Simulation summary

At the DFT-PBEsol level, the (10-10) surface plane of ZnAl2 (space group P-3m1) (d_slab = 12.1 Å) shows a surface energy of 1.00 J/m2.